Relaxed structures from a DFT study of interstitial B at the Si core of the Lomer edge dislocation in SiC (F-43m)

They can include metastable forms and reference structures, such as a clean host or a free molecule. Learned potentials proposed many of the starting structures, and made any amorphous part.

The defect in the dipole's cell (BC280Si280, charge +3), relaxed in r2SCAN:
561
Lattice="15.3561 -15.482 -1.5404 15.3562 15.482 1.5401 0 0 12.3218" pbc="T T T"
Si 15.299 -13.821 0.002
C 13.901 -12.652 0.001
C 16.946 -12.722 0.001
Si 15.737 -9.392 0.002
Si 18.808 -9.431 0.006
Si 12.731 -9.317 0.001
Si 9.724 -9.203 0.001
C 14.268 -8.261 0
C 17.301 -8.298 0.002
C 20.411 -8.338 0.008
C 8.185 -8.187 0.001
C 11.265 -8.202 0
Si 6.649 -5.15 0
Si 9.726 -5.154 0
Si 12.741 -5.074 0.001
Si 15.743 -4.997 0.001
Si 18.826 -4.95 0.001
Si 21.969 -4.883 0.001
Si 25.119 -4.886 0.001
C 8.188 -4.164 -0.001
C 11.205 -4.058 0.001
C 5.18 -4.042 -0.001
C 14.182 -3.917 0.003
C 17.226 -3.865 0
C 20.347 -3.793 0
C 26.743 -3.795 0.001
C 23.545 -3.697 0
Si 7.041 -0.996 -0.013
Si 9.384 -1.042 -0.003
Si 4.145 -0.677 0.005
Si 12.298 -0.742 0.027
Si 1.105 -0.585 0.003
Si 15.295 -0.601 0
Si 18.376 -0.524 -0.001
Si 28.721 -0.52 0.002
Si 21.556 -0.37 -0.001
Si 25.537 -0.37 0.002
C 10.653 0.271 0.049
C 15.056 -14.905 1.542
Si 14.066 -11.564 1.542
Si 17.111 -11.629 1.542
C 18.746 -10.556 1.541
C 15.653 -10.487 1.54
C 12.669 -10.373 1.54
Si 8.184 -7.175 1.54
Si 11.269 -7.182 1.541
Si 14.286 -7.195 1.541
Si 17.323 -7.191 1.542
Si 20.428 -7.196 1.545
Si 23.542 -7.21 1.543
C 6.639 -6.165 1.54
C 9.732 -6.167 1.54
C 12.778 -6.116 1.541
C 15.789 -6.084 1.542
C 18.865 -6.072 1.543
C 21.988 -6.038 1.541
Si 8.188 -3.161 1.537
Si 5.255 -2.997 1.536
Si 11.136 -3.022 1.543
Si 14.069 -2.845 1.549
Si 17.112 -2.767 1.541
Si 20.265 -2.671 1.54
Si 26.828 -2.673 1.542
Si 23.547 -2.543 1.541
C 6.78 -2.017 1.528
C 9.613 -2.046 1.541
C 3.92 -1.751 1.544
C 15.489 -1.681 1.542
C 18.575 -1.616 1.54
C 28.519 -1.614 1.542
C 21.78 -1.481 1.54
C 25.313 -1.481 1.541
Si 10.227 1.398 1.532
Si 6.199 1.452 1.541
Si 3.022 1.6 1.542
Si 13.366 1.58 1.538
Si 16.436 1.655 1.538
Si 19.446 1.754 1.539
Si 27.642 1.755 1.542
Si 22.256 2.079 1.539
Si 24.831 2.079 1.542
C 8.124 2.422 1.52
C 11.627 2.645 1.538
C 4.746 2.664 1.541
C 14.784 2.752 1.539
C 17.829 2.829 1.54
C 20.709 3.047 1.54
C 26.377 3.047 1.541
C 23.543 3.322 1.54
Si 9.743 5.936 1.542
Si 12.904 6.035 1.54
Si 15.987 6.087 1.542
Si 18.995 6.166 1.54
Si 22.001 6.28 1.54
C 8.178 7.105 1.541
C 11.293 7.114 1.537
C 14.417 7.173 1.541
C 17.457 7.221 1.542
C 20.461 7.281 1.541
Si 18.997 10.42 1.54
Si 12.905 10.527 1.541
Si 15.995 10.492 1.542
C 14.509 11.619 1.542
C 17.561 11.58 1.542
C 12.487 -1.793 1.56
Si 6.589 5.977 1.56
Si 15.306 -13.82 3.082
C 13.906 -12.652 3.081
C 16.956 -12.723 3.081
Si 15.742 -9.395 3.081
Si 18.819 -9.438 3.08
Si 12.733 -9.317 3.081
Si 9.725 -9.203 3.081
C 20.425 -8.351 3.08
C 14.271 -8.264 3.08
C 17.308 -8.303 3.08
C 8.185 -8.187 3.081
C 11.266 -8.203 3.08
Si 9.722 -5.153 3.08
Si 6.647 -5.149 3.08
Si 12.737 -5.074 3.081
Si 15.74 -4.996 3.082
Si 18.824 -4.948 3.08
Si 21.97 -4.882 3.08
Si 25.12 -4.886 3.081
C 8.185 -4.162 3.079
C 11.2 -4.058 3.082
C 5.179 -4.04 3.078
C 14.178 -3.918 3.085
C 17.222 -3.863 3.08
C 20.345 -3.792 3.08
C 26.744 -3.795 3.082
C 23.545 -3.697 3.081
Si 7.039 -1.021 3.08
Si 9.344 -1.038 3.081
Si 4.169 -0.67 3.083
Si 12.22 -0.693 3.083
Si 1.117 -0.583 3.083
Si 15.265 -0.592 3.079
Si 18.364 -0.521 3.079
Si 28.727 -0.519 3.082
Si 21.553 -0.37 3.079
Si 25.538 -0.37 3.082
C 5.888 0.389 3.079
C 10.496 0.368 3.084
C 2.786 0.519 3.082
C 13.593 0.506 3.08
C 16.677 0.572 3.08
C 19.769 0.672 3.08
C 27.32 0.672 3.082
C 22.731 1.067 3.08
C 24.357 1.066 3.082
Si 8.175 3.577 3.085
Si 4.89 3.769 3.084
Si 11.475 3.756 3.081
Si 14.615 3.848 3.08
Si 17.661 3.918 3.08
Si 20.61 4.099 3.08
Si 26.474 4.099 3.082
Si 23.542 4.286 3.081
C 6.582 4.787 3.082
C 9.775 4.768 3.077
C 12.975 4.914 3.08
C 16.073 4.992 3.081
C 19.059 5.109 3.081
C 22.013 5.273 3.08
C 25.071 5.273 3.081
Si 11.291 8.269 3.081
Si 14.404 8.286 3.082
Si 17.444 8.291 3.081
Si 20.458 8.303 3.08
C 9.741 9.439 3.081
C 12.859 9.399 3.081
C 15.941 9.4 3.082
C 18.953 9.374 3.081
Si 14.627 12.719 3.083
Si 17.683 12.662 3.083
C 16.255 13.812 3.083
C 15.056 -14.905 4.622
Si 14.066 -11.564 4.622
Si 17.111 -11.629 4.621
C 18.746 -10.556 4.62
C 15.653 -10.488 4.62
C 12.668 -10.373 4.62
Si 8.183 -7.174 4.62
Si 11.267 -7.182 4.62
Si 14.285 -7.196 4.619
Si 17.323 -7.192 4.618
Si 20.428 -7.196 4.615
Si 23.542 -7.21 4.619
C 6.638 -6.164 4.621
C 9.73 -6.167 4.62
C 12.776 -6.118 4.619
C 15.79 -6.087 4.618
C 18.864 -6.072 4.617
C 21.988 -6.039 4.62
Si 8.185 -3.162 4.621
Si 5.251 -3.003 4.622
Si 11.128 -3.018 4.62
Si 14.053 -2.832 4.619
Si 17.105 -2.764 4.619
Si 20.262 -2.671 4.619
Si 26.828 -2.672 4.622
Si 23.546 -2.543 4.621
C 6.771 -2.03 4.621
C 9.61 -2.044 4.62
C 12.458 -1.767 4.62
C 3.924 -1.749 4.622
C 15.476 -1.675 4.619
C 18.568 -1.614 4.619
C 28.522 -1.613 4.622
C 21.777 -1.481 4.62
C 25.314 -1.481 4.622
Si 6.224 1.444 4.621
Si 10.149 1.434 4.62
Si 3.037 1.602 4.622
Si 13.338 1.592 4.62
Si 16.425 1.658 4.619
Si 19.442 1.755 4.619
Si 27.645 1.755 4.622
Si 22.255 2.079 4.619
Si 24.831 2.079 4.622
C 8.179 2.404 4.621
C 11.604 2.649 4.62
C 4.767 2.66 4.621
C 14.772 2.752 4.62
C 17.824 2.828 4.62
C 20.707 3.047 4.62
C 26.379 3.047 4.621
C 23.543 3.322 4.621
Si 6.613 5.949 4.621
Si 9.75 5.938 4.621
Si 12.905 6.035 4.621
Si 15.986 6.086 4.621
Si 18.994 6.166 4.62
Si 22.001 6.279 4.62
C 8.185 7.103 4.621
C 11.297 7.117 4.621
C 14.418 7.173 4.622
C 17.457 7.221 4.622
C 20.461 7.282 4.621
Si 18.997 10.421 4.62
Si 12.905 10.526 4.622
Si 15.995 10.492 4.622
C 14.509 11.619 4.623
C 17.561 11.58 4.623
Si 15.299 -13.821 6.163
C 13.901 -12.652 6.161
C 16.946 -12.722 6.162
Si 15.737 -9.393 6.159
Si 18.808 -9.431 6.155
Si 12.73 -9.317 6.161
Si 9.723 -9.203 6.161
C 14.267 -8.262 6.159
C 17.301 -8.299 6.158
C 20.411 -8.338 6.153
C 8.184 -8.187 6.161
C 11.264 -8.202 6.16
Si 9.722 -5.154 6.161
Si 6.647 -5.149 6.162
Si 12.737 -5.075 6.158
Si 15.74 -4.997 6.156
Si 18.824 -4.95 6.158
Si 21.968 -4.883 6.159
Si 25.119 -4.886 6.161
C 8.185 -4.162 6.163
C 11.2 -4.058 6.158
C 5.179 -4.04 6.166
C 14.178 -3.918 6.153
C 17.223 -3.864 6.157
C 20.344 -3.793 6.159
C 26.744 -3.795 6.162
C 23.544 -3.697 6.161
Si 7.039 -1.021 6.163
Si 9.344 -1.038 6.16
Si 4.169 -0.67 6.162
Si 12.221 -0.694 6.156
Si 1.117 -0.583 6.162
Si 15.265 -0.592 6.159
Si 18.364 -0.521 6.159
Si 28.727 -0.519 6.162
Si 21.552 -0.37 6.16
Si 25.538 -0.37 6.162
C 5.888 0.389 6.164
C 10.496 0.368 6.156
C 2.786 0.519 6.162
C 13.593 0.506 6.159
C 16.677 0.572 6.16
C 19.769 0.672 6.16
C 27.32 0.672 6.162
C 22.731 1.067 6.16
C 24.357 1.066 6.162
Si 8.175 3.577 6.158
Si 4.89 3.769 6.159
Si 11.475 3.756 6.16
Si 14.615 3.848 6.16
Si 17.661 3.918 6.16
Si 20.61 4.099 6.16
Si 26.474 4.099 6.162
Si 23.542 4.286 6.161
C 6.583 4.787 6.161
C 9.776 4.768 6.165
C 12.975 4.914 6.162
C 16.073 4.992 6.161
C 19.059 5.109 6.161
C 22.013 5.273 6.161
C 25.07 5.273 6.161
Si 11.291 8.269 6.162
Si 14.404 8.286 6.162
Si 17.445 8.292 6.161
Si 20.458 8.304 6.161
C 9.741 9.439 6.162
C 12.859 9.399 6.163
C 15.941 9.4 6.163
C 18.954 9.375 6.162
Si 14.628 12.719 6.163
Si 17.686 12.664 6.162
C 16.258 13.814 6.162
C 15.044 -14.907 7.702
Si 14.057 -11.563 7.702
Si 17.089 -11.627 7.701
C 15.64 -10.483 7.7
C 18.719 -10.542 7.698
C 12.663 -10.371 7.7
Si 8.184 -7.175 7.701
Si 11.268 -7.182 7.701
Si 14.284 -7.195 7.699
Si 17.32 -7.191 7.698
Si 20.424 -7.194 7.697
Si 23.537 -7.208 7.7
C 6.639 -6.165 7.702
C 9.731 -6.167 7.701
C 12.777 -6.116 7.699
C 15.787 -6.084 7.698
C 18.863 -6.072 7.698
C 21.985 -6.038 7.7
Si 8.188 -3.161 7.705
Si 5.255 -2.997 7.707
Si 11.136 -3.023 7.697
Si 14.069 -2.846 7.69
Si 17.113 -2.768 7.698
Si 20.265 -2.672 7.699
Si 26.827 -2.672 7.702
Si 23.546 -2.543 7.701
C 6.78 -2.017 7.715
C 9.613 -2.046 7.7
C 3.92 -1.751 7.701
C 12.488 -1.794 7.679
C 15.489 -1.682 7.696
C 18.575 -1.616 7.699
C 28.519 -1.614 7.702
C 21.779 -1.482 7.7
C 25.313 -1.482 7.702
Si 10.228 1.398 7.709
Si 6.199 1.451 7.702
Si 3.022 1.6 7.702
Si 13.366 1.58 7.702
Si 16.436 1.655 7.7
Si 19.446 1.754 7.7
Si 27.642 1.755 7.703
Si 22.256 2.079 7.7
Si 24.831 2.079 7.702
C 8.124 2.421 7.722
C 11.628 2.645 7.703
C 4.746 2.664 7.702
C 14.784 2.752 7.701
C 17.829 2.829 7.701
C 20.709 3.047 7.701
C 26.377 3.047 7.701
C 23.543 3.322 7.701
Si 9.743 5.936 7.7
Si 6.589 5.977 7.683
Si 12.904 6.035 7.701
Si 15.987 6.087 7.7
Si 18.995 6.167 7.7
Si 22.001 6.28 7.7
C 8.178 7.105 7.701
C 11.292 7.114 7.705
C 14.417 7.173 7.702
C 17.457 7.222 7.702
C 20.461 7.282 7.701
Si 18.997 10.421 7.704
Si 12.905 10.527 7.703
Si 15.995 10.492 7.702
C 14.509 11.619 7.703
C 17.561 11.58 7.702
Si 15.279 -13.821 9.243
C 13.886 -12.651 9.242
C 16.902 -12.719 9.242
Si 15.733 -9.392 9.241
Si 18.802 -9.43 9.241
Si 12.729 -9.316 9.242
Si 9.724 -9.203 9.242
C 14.266 -8.261 9.24
C 17.297 -8.297 9.241
C 20.407 -8.338 9.241
C 8.185 -8.187 9.242
C 11.264 -8.201 9.241
Si 6.648 -5.15 9.243
Si 9.726 -5.154 9.241
Si 12.741 -5.074 9.239
Si 15.742 -4.997 9.239
Si 18.825 -4.95 9.24
Si 21.968 -4.883 9.241
Si 25.118 -4.886 9.242
C 8.188 -4.165 9.243
C 11.204 -4.058 9.239
C 5.18 -4.042 9.245
C 14.182 -3.917 9.237
C 17.226 -3.865 9.239
C 20.346 -3.793 9.24
C 26.743 -3.795 9.242
C 23.545 -3.697 9.241
Si 9.385 -1.041 9.244
Si 4.145 -0.678 9.239
Si 12.298 -0.743 9.212
Si 1.105 -0.585 9.242
Si 15.295 -0.601 9.238
Si 18.376 -0.524 9.239
Si 28.721 -0.52 9.243
Si 21.556 -0.371 9.24
Si 25.537 -0.37 9.242
C 10.654 0.271 9.191
C 5.848 0.389 9.243
C 2.764 0.516 9.242
C 13.645 0.488 9.237
C 16.701 0.568 9.24
C 19.779 0.67 9.24
C 27.314 0.671 9.242
C 22.733 1.067 9.24
C 24.357 1.067 9.242
Si 8.068 3.677 9.163
Si 11.493 3.737 9.243
Si 4.836 3.778 9.234
Si 14.627 3.846 9.24
Si 17.667 3.918 9.24
Si 20.612 4.099 9.24
Si 26.471 4.099 9.242
Si 23.541 4.287 9.241
C 6.525 4.837 9.225
C 12.975 4.915 9.243
C 16.077 4.994 9.241
C 19.061 5.111 9.241
C 22.014 5.274 9.241
C 25.069 5.274 9.241
Si 11.289 8.27 9.243
Si 14.403 8.286 9.242
Si 17.444 8.291 9.242
Si 20.458 8.304 9.242
C 9.739 9.439 9.242
C 12.858 9.399 9.243
C 15.94 9.4 9.243
C 18.953 9.373 9.243
Si 14.627 12.719 9.242
Si 17.683 12.661 9.242
C 16.255 13.812 9.242
Si 7.04 -0.996 9.255
C 9.748 4.749 9.257
C 15.045 -14.907 10.783
Si 14.058 -11.563 10.783
Si 17.09 -11.627 10.783
C 15.641 -10.483 10.783
C 18.719 -10.542 10.786
C 12.663 -10.371 10.782
Si 8.185 -7.175 10.782
Si 11.269 -7.181 10.782
Si 14.285 -7.195 10.782
Si 17.32 -7.19 10.782
Si 20.424 -7.194 10.785
Si 23.537 -7.207 10.783
C 6.639 -6.166 10.782
C 9.733 -6.168 10.782
C 12.778 -6.115 10.781
C 15.788 -6.083 10.781
C 18.863 -6.072 10.782
C 21.985 -6.038 10.782
Si 8.192 -3.163 10.782
Si 5.255 -2.998 10.783
Si 11.145 -3.024 10.781
Si 14.075 -2.845 10.78
Si 17.117 -2.769 10.78
Si 20.267 -2.673 10.781
Si 26.827 -2.673 10.783
Si 23.547 -2.543 10.782
C 6.784 -2.02 10.782
C 9.622 -2.049 10.781
C 3.92 -1.752 10.783
C 12.493 -1.789 10.781
C 15.497 -1.685 10.78
C 18.579 -1.617 10.78
C 28.518 -1.614 10.783
C 21.781 -1.482 10.781
C 25.312 -1.482 10.782
Si 10.583 1.217 10.781
Si 5.974 1.455 10.782
Si 2.961 1.604 10.783
Si 13.445 1.571 10.781
Si 16.461 1.653 10.78
B 8.763 1.835 10.779
Si 19.455 1.753 10.78
Si 27.635 1.754 10.783
Si 22.258 2.079 10.78
Si 24.83 2.079 10.783
C 7.603 2.59 10.782
C 11.756 2.629 10.781
C 4.614 2.68 10.782
C 14.831 2.753 10.781
C 17.846 2.83 10.781
C 20.715 3.049 10.781
C 26.373 3.048 10.782
C 23.543 3.323 10.782
Si 9.733 5.94 10.782
Si 6.585 5.982 10.782
Si 12.902 6.036 10.782
Si 15.986 6.087 10.782
Si 18.995 6.166 10.781
Si 22.001 6.28 10.781
C 8.173 7.108 10.782
C 11.289 7.113 10.782
C 14.416 7.173 10.782
C 17.457 7.221 10.783
C 20.461 7.282 10.782
Si 18.997 10.42 10.783
Si 12.904 10.527 10.783
Si 15.994 10.492 10.783
C 14.509 11.619 10.783
C 17.561 11.58 10.783
C 5.848 0.389 12.322
C 2.764 0.516 12.323
C 13.645 0.488 12.324
C 16.701 0.568 12.322
C 19.779 0.67 12.321
C 27.315 0.671 12.323
C 22.733 1.067 12.321
C 24.357 1.067 12.323
Si 11.493 3.737 12.32
Si 4.837 3.778 12.331
Si 14.627 3.846 12.322
Si 17.667 3.918 12.321
Si 20.612 4.099 12.321
Si 26.471 4.099 12.323
Si 23.541 4.287 12.322
C 9.748 4.75 12.307
C 6.525 4.837 12.339
C 12.975 4.915 12.321
C 16.077 4.994 12.323
C 19.061 5.11 12.323
C 22.014 5.274 12.322
C 25.069 5.274 12.322
Si 11.289 8.27 12.322
Si 14.403 8.286 12.323
Si 17.444 8.291 12.323
Si 20.458 8.303 12.322
C 9.739 9.439 12.322
C 12.858 9.399 12.322
C 15.94 9.4 12.323
C 18.953 9.373 12.323
Si 14.626 12.719 12.324
Si 17.682 12.661 12.323
C 16.253 13.812 12.323
Si 8.068 3.677 12.401
